Calculated properties

According to transition-state theory on rev-vdW-DF2//r²SCAN+rVV10, RuO4 adsorbed on a full inhibitor layer of methanesulfonic acid (bound by MeSO3H + OH* → CH3SO3* + H2O; 3.4 per nm²), less one molecule per cell, on amorphous SiO2 with 4.1 OH per 100 Å² of surface (1.45 nm² cell) (remark: not checked against measurements; one patch of a glass that a learned potential made; the slab has a lower form; with estimated vibrations) has an Arrhenius E_des for intact molecular desorption at 250 °C of 0.36 eV, a common logarithm of k_des in s⁻¹ for the molecularly adsorbed species leaving intact at 150 °C of 11.0, a common logarithm of k_des in s⁻¹ for the molecularly adsorbed species leaving intact at 250 °C of 11.9 and a common logarithm of k_des in s⁻¹ for the molecularly adsorbed species leaving intact at 350 °C of 12.4. At the transition-state theory on optB88-vdW//r²SCAN+rVV10 level, RuO4 adsorbed on a full inhibitor layer of CF3COOH (bound by CF3COOH + NH2* → C2O2F3* + NH3; 3.4 per nm²), less one molecule per cell, on a-Si3N4 with 4.3 NH2/nm² and 4.3 NH/nm² (1.16 nm² cell) (remark: not checked against measurements; one patch of a glass that a learned potential made; the slab has a lower form; with estimated vibrations) shows an Arrhenius E_des for intact molecular desorption at 250 °C of 0.53 eV, a common logarithm of k_des in s⁻¹ for the molecularly adsorbed species leaving intact at 150 °C of 9.0, a common logarithm of k_des in s⁻¹ for the molecularly adsorbed species leaving intact at 250 °C of 10.3 and a common logarithm of k_des in s⁻¹ for the molecularly adsorbed species leaving intact at 350 °C of 11.1. According to transition-state theory on optB88-vdW//r²SCAN+rVV10, isopropoxodimethylaluminium adsorbed on bare Ru(0001) (1.01 nm² cell) (remark: not checked against measurements) has an Arrhenius E_des for intact molecular desorption at 250 °C of 1.96 eV, a common logarithm of k_des in s⁻¹ for the molecularly adsorbed species leaving intact at 150 °C of -3.4, a common logarithm of k_des in s⁻¹ for the molecularly adsorbed species leaving intact at 250 °C of 1.1, a common logarithm of k_des in s⁻¹ for the molecularly adsorbed species leaving intact at 350 °C of 4.1 and a common logarithm of k_des in s⁻¹ for the molecularly adsorbed species leaving intact at 450 °C of 6.3. According to transition-state theory on r²SCAN+rVV10, butylamine adsorbed on bare Mo(110) (1.12 nm² cell) has an Arrhenius E_des for intact molecular desorption at 250 °C of 1.59 eV, a log10 of the prefactor of molecular desorption in s⁻¹ at 250 °C of 17.9, a common logarithm of k_des in s⁻¹ for the molecularly adsorbed species leaving intact at 150 °C of -1.1, a common logarithm of k_des in s⁻¹ for the molecularly adsorbed species leaving intact at 250 °C of 2.6, a common logarithm of k_des in s⁻¹ for the molecularly adsorbed species leaving intact at 350 °C of 5.0 and a common logarithm of k_des in s⁻¹ for the molecularly adsorbed species leaving intact at 450 °C of 6.7. According to transition-state theory on r²SCAN+rVV10, bis(tert-butylimido)bis(dimethylamido)molybdenum adsorbed on a full inhibitor layer of ethanol (bound by EtOH + OH* → C2H5O* + H2O; 5.4 per nm²) on amorphous Al2O3 with 7.2 OH per 100 Å² of surface (1.11 nm² cell) (remark: not checked against measurements; crowded by its periodic images; one patch of a glass that a learned potential made; the slab has a lower form; with estimated vibrations) has an Arrhenius E_des for intact molecular desorption at 250 °C of 0.73 eV, a log10 of the prefactor of molecular desorption in s⁻¹ at 250 °C of 19.7, a common logarithm of k_des in s⁻¹ for the molecularly adsorbed species leaving intact at 150 °C of 11.0 and a common logarithm of k_des in s⁻¹ for the molecularly adsorbed species leaving intact at 250 °C of 12.7. At the transition-state theory on HSE06-D3(BJ)//r²SCAN+rVV10 level, (dimethylamino)trimethylsilane adsorbed on hydroxylated m-ZrO2(-111) with 4.5 bridging OH/nm² (1.33 nm² cell) (remark: not checked against measurements; includes a rearrangement of the surface) shows an Arrhenius E_des for intact molecular desorption at 250 °C of 1.19 eV, a common logarithm of k_des in s⁻¹ for the molecularly adsorbed species leaving intact at 150 °C of 4.9, a common logarithm of k_des in s⁻¹ for the molecularly adsorbed species leaving intact at 250 °C of 7.6, a common logarithm of k_des in s⁻¹ for the molecularly adsorbed species leaving intact at 350 °C of 9.4 and a common logarithm of k_des in s⁻¹ for the molecularly adsorbed species leaving intact at 450 °C of 10.7. At the transition-state theory on r²SCAN+rVV10 level, WCl5 adsorbed on a full inhibitor layer of bis(dimethylamino)dimethylsilane (bound by SiMe2(NMe2)2 → SiC4H12N* + C2H6N*; 1.3 per nm²) on clean tungsten (110) surface (1.48 nm² cell) (remark: not checked against measurements; it binds more strongly between the inhibitors; the adsorbed precursor is ionized, so this holds only at about one per cell; with estimated vibrations) shows an Arrhenius E_des for intact molecular desorption at 400 °C of 1.34 eV, a log10 of the prefactor of molecular desorption in s⁻¹ at 400 °C of 17.0, a common logarithm of k_des in s⁻¹ for the molecularly adsorbed species leaving intact at 250 °C of 4.0, a common logarithm of k_des in s⁻¹ for the molecularly adsorbed species leaving intact at 400 °C of 7.0 and a common logarithm of k_des in s⁻¹ for the molecularly adsorbed species leaving intact at 550 °C of 8.8. According to transition-state theory on optB88-vdW//r²SCAN+rVV10, Hf(NO3)4 adsorbed on a full inhibitor layer of butanethiol (bound by BuSH → C4H9S* + ½ H2; 6.1 per nm²) on clean copper (111) surface (1.48 nm² cell) (remark: not checked against measurements; with estimated vibrations) has an Arrhenius E_des for intact molecular desorption at 250 °C of 0.78 eV, a common logarithm of k_des in s⁻¹ for the molecularly adsorbed species leaving intact at 150 °C of 8.3, a common logarithm of k_des in s⁻¹ for the molecularly adsorbed species leaving intact at 250 °C of 10.1 and a common logarithm of k_des in s⁻¹ for the molecularly adsorbed species leaving intact at 350 °C of 11.3.